β-Si3N4(10-10) with 4.5 NH2 and 4.5 NH per nm², etch step (*N)3SiF + HF(g) + HF(g) → (*N)2SiF2 + *NH + HF(g) (HF breaking the Si-N back bond, with a second HF as the proton's relay), 1.32 nm² cell by HSE06-D3(BJ)//r2SCAN+rVV10 (remark: not checked against measurements) → E(slab with both reactants co-adsorbed) − E(slab) − ΣE(isolated molecules) -0.93 eV, ΣE(isolated products) − ΣE(isolated reactants) -0.30 eV, energy of the separated products relative to the separated reactants for the best site found -0.49 eV
B on Si's site with added H near the interface of SiO2 on Si(001) (model 3), 7.7 Å into the Si from interface 1 by HSE06 (remark: one site in one model; this method missed its lab check) → isotropic HFCC (29Si) of the atom with the largest spin population, charge state -1 -180.1 MHz